First-principles data

formula; space group; case; theory; remark; γ_surf [J/m2]
Ga3Co4V(100); I4/mmm; 10.0 Å thin film; MACE-MPA-0 (machine-learned potential); -; 1.64
ZnZr5(110); P4/mmm; 8.9 Å thin film; r²SCAN; -; 1.60
BaMgY2O5; Immm; (100) surface, 3.8 Å film; vdW-DF-cx; doubtful: it includes the strain energy of another functional's geometry; 1.32
potassium trifluoroargentate(II); Pnma; (100) surface plane, 9.2 Å thin film; HISS; doubtful: it includes the strain energy of another functional's geometry; 0.08